First-principles data

| Compound | Space group | Case | Method | Remark | Result |
|---|---|---|---|---|---|
| AlBrI2 | Cm | neutral Al vacancy, 36-atom cell, from the pure elements | optPBE-vdW | doubtful: it includes the strain energy of another functional's geometry | E_form 4.03 eV |
| In5Ga3As8 | Pm | In_i× center, pure-element reservoirs, 32-atom supercell | r2SCAN+rVV10 | doubtful | E_form 3.28 eV |
| B2 AlIr | No. 221 | Bi substituting for Al, sublattice concentration 1/16 | HSE | - | average DOS within approximately ±0.4 eV of the Fermi level 0.388 states/eV per atom |
| Sn4SeS3 | P1 | - | rev-vdW-DF2 | - | heat of formation -0.56 eV/atom |